DFT results

Calculations on FeCo [P-6m2] with GGA-PBEsol yield a density of states within about 0.2 eV of the Fermi level of 1.737 states/eV per atom and a mean Fermi velocity of 2.546 10⁵ m/s.